tetragonal HoFe2B2 (I4/mmm, No. 139) / r2SCAN / cell volume per atom 11.6 Å³ per atom
orthorhombic LaTiO3 / r2SCAN / formation energy per atom -3.52 eV/atom
monoclinic Ba2V3O8(OH) (P21/m, No. 11) / r²SCAN+U with the gap of HSE06, with independent particles / film extinction coefficient at 193 nm 0.74 / refractive index n of the film at 193 nm 2.30
cubic Laves phase LaAl2 (Fd-3m, No. 227) / r2SCAN / bulk modulus B0 70 GPa; vs lab value: bulk modulus = 69 GPa